{"formula": "RbSnTe2S", "sg": "P-1", "xc": "r2SCAN meta-GGA", "volume [Å³ per atom]": 37.5}